Computed values

yavapaiite-type BaGeP2O8 (C2/m)
functional: rev-vdW-DF2
computed smallest direct gap: 4.524 eV

Cu2MoBr6 (R-3), -1.2% isotropic strain within the (0001) plane
functional: rVV10
lowest optical phonon at the zone centre (negative if imaginary): 41.94 cm⁻¹